Task: estimate the HLE17 result for a RbNaO(100) slab [P4/nmm, tetragonal] (6.1 Å film).
Answer: EA 1.46 eV

Q: What does r²SCAN give for the (11-20) surface of Tl2MnSnCl6 [R-3] (11.1 Å film) (remark: not the ground state)?
A: The EA is 3.28 eV.

Task: estimate the r²SCAN result for a BaTiS4(001) slab [C2/c, monoclinic] (8.3 Å film).
Answer: EA 3.77 eV

Task: estimate the HISS result for a CsInBr3(010) slab [P-1, triclinic] (15.0 Å film).
Answer: EA 2.59 eV

Task: estimate the HSE06 result for an ordered Ga0.5Al0.5N(100) slab [Pna2_1, orthorhombic] (8.2 Å film).
Answer: EA 2.97 eV

Task: estimate the HSE06 result for the (001) surface of Sn3Se4 [C2/m] (12.4 Å film).
Answer: EA 4.91 eV

Q: What does r²SCAN give for the (010) surface of BeGeN2 [Pna21] (8.9 Å film)?
A: The EA is 3.35 eV.

Task: estimate the PBEsol result for a Ca4InSb(101) slab [P4/mmm, tetragonal] (12.9 Å film).
Answer: EA 1.13 eV